Calculated properties

crystal, symmetry, theory, remark, theoretical total extent of surface states into the band gap [eV], theoretical energy by which filled surface states extend into the bandgap [eV], theoretical intrusion of empty surface bands into the bulk gap [eV]
Be2 Mg1 Te4 Zn1, "Pc, monoclinic", a search for surface states (r²SCAN+rVV10), may differ on a face or cut of like energy, 0.00, 0.00, 0.00